## rhombohedral Sr4Se3S [R-3m, no. 166]
the study of doping limits (r²SCAN+rVV10, against HSE06's band edges) results
n-type doping limit below the conduction band minimum: -1.42 eV
p-type doping limit above the VBM: -0.51 eV

## orthorhombic CuHg2AlTe4 [Pmn21, no. 31]
the study of doping limits (r²SCAN+rVV10, against HSE06's band edges) results
n-type doping limit below the conduction band minimum: 0.42 eV
p-type doping limit above the VBM: 0.03 eV
max(n-type doping limit below CBM, p-type doping limit above VBM): 0.42 eV